First-principles data

| compound | symmetry | case | theory | remark | result |
|---|---|---|---|---|---|
| Sc<sub>3</sub>InGa<sub>2</sub>N<sub>6</sub> | P3m1 | neutral missing gallium atom (site 1 of 2), 48-atom cell | DFT-PBEsol | doubtful | net spin moment of the cell 0.188 μB; largest spin moment on one atom 0.104 μB |
| TiWAlC | P-3m1 | zinc-on-aluminum substitution, 12.5% Zn | DFT (LDA) | - | lattice constant a 2.979 Å; lattice constant c 13.46 Å; mean distance from the doped site to its 12 nearest neighbours 2.879 Å; change in volume per atom -0.210 % |